Task: estimate the DFT (r2SCAN) result for KCu4As2 in R-3m.
Answer: plasma frequency for light polarized along a 4.82 eV, plasma frequency along the b axis 4.82 eV and c-axis plasma energy ħω_p 0.43 eV

Task: estimate the r2SCAN+rVV10 result for BaIn in Cmcm.
Answer: plasma frequency for light polarized along a 0.33 eV, plasma frequency along the b axis 0.45 eV, c-axis plasma energy ħω_p 0.38 eV and maximum plasma frequency over all directions 0.45 eV

Task: estimate the r2SCAN+rVV10 result for In2Sc3Se6 in C2/m, no. 12.
Answer: plasma frequency for light polarized along a 2.11 eV, plasma frequency along the b axis 1.70 eV, c-axis plasma energy ħω_p 2.64 eV and maximum plasma frequency over all directions 2.68 eV

Task: estimate the r2SCAN+rVV10 result for Nb4TaSb2 in I4/mmm, no. 139.
Answer: plasma frequency for light polarized along a 5.16 eV, plasma frequency along the b axis 5.16 eV, c-axis plasma energy ħω_p 2.96 eV and maximum plasma frequency over all directions 5.16 eV

Q: What does r2SCAN+rVV10 give for Co2KAs2 in I4/mmm, no. 139?
A: The plasma frequency for light polarized along a is 3.75 eV, the plasma frequency along the b axis is 3.75 eV, the c-axis plasma energy ħω_p is 1.53 eV and the maximum plasma frequency over all directions is 3.75 eV.

Q: What does r2SCAN+rVV10 give for rock-salt InTe?
A: The plasma frequency for light polarized along a is 6.77 eV, the plasma frequency along the b axis is 6.77 eV, the c-axis plasma energy ħω_p is 6.77 eV and the maximum plasma frequency over all directions is 6.77 eV.

Task: estimate the r2SCAN+rVV10 result for Co2BaP2 in I4/mmm, no. 139.
Answer: plasma frequency for light polarized along a 4.87 eV, plasma frequency along the b axis 4.87 eV, c-axis plasma energy ħω_p 2.63 eV and maximum plasma frequency over all directions 4.87 eV

Q: What does r2SCAN+rVV10 give for Sn3GaHf5 in P63/mcm, no. 193?
A: The plasma frequency for light polarized along a is 2.36 eV, the plasma frequency along the b axis is 2.36 eV, the c-axis plasma energy ħω_p is 3.85 eV and the maximum plasma frequency over all directions is 3.85 eV.

Q: What does r2SCAN+rVV10 give for Bi2O5B in Cmc21, no. 36?
A: The plasma frequency for light polarized along a is 1.97 eV, the plasma frequency along the b axis is 3.09 eV, the c-axis plasma energy ħω_p is 1.29 eV and the maximum plasma frequency over all directions is 3.09 eV.

Q: What does r2SCAN+rVV10 give for 1T-PdTe2?
A: The plasma frequency for light polarized along a is 5.71 eV, the plasma frequency along the b axis is 5.71 eV, the c-axis plasma energy ħω_p is 5.17 eV and the maximum plasma frequency over all directions is 5.71 eV.

Q: What does r2SCAN+rVV10 give for Rb2HgAsBr6 in Fm-3m?
A: The plasma frequency for light polarized along a is 2.81 eV, the plasma frequency along the b axis is 2.81 eV, the c-axis plasma energy ħω_p is 2.81 eV and the maximum plasma frequency over all directions is 2.81 eV.

Q: What does r2SCAN+rVV10 give for Bi2In5Te in I4/mcm, no. 140?
A: The plasma frequency for light polarized along a is 4.14 eV, the plasma frequency along the b axis is 4.14 eV, the c-axis plasma energy ħω_p is 2.63 eV and the maximum plasma frequency over all directions is 4.14 eV.

Q: What does r2SCAN+rVV10 give for GaPd2Ba in Pmmn, no. 59?
A: The plasma frequency for light polarized along a is 5.35 eV, the plasma frequency along the b axis is 4.44 eV, the c-axis plasma energy ħω_p is 2.04 eV and the maximum plasma frequency over all directions is 5.35 eV.

Q: What does r2SCAN+rVV10 give for Nb2ZrH6 in Immm, no. 71?
A: The plasma frequency for light polarized along a is 4.19 eV, the plasma frequency along the b axis is 4.27 eV, the c-axis plasma energy ħω_p is 3.83 eV and the maximum plasma frequency over all directions is 4.27 eV.

Q: What does r2SCAN+rVV10 give for Sb3Te2S2 in C2/m, no. 12?
A: The plasma frequency for light polarized along a is 3.39 eV, the plasma frequency along the b axis is 5.36 eV, the c-axis plasma energy ħω_p is 1.98 eV and the maximum plasma frequency over all directions is 5.36 eV.

Task: estimate the r2SCAN+rVV10 result for Bi4InSe7 in P-3m1.
Answer: plasma frequency for light polarized along a 1.80 eV, plasma frequency along the b axis 1.80 eV, c-axis plasma energy ħω_p 0.62 eV and maximum plasma frequency over all directions 1.80 eV